Calculated properties

At the HSE06 hybrid DFT level, AcCuF<sub>6</sub> (space group C2/m) (under 7.5 GPa) shows a d<sub>max</sub> from Ac to its first coordination shell of 2.659 Å and a dilatation ΔV/V of -6.076 %.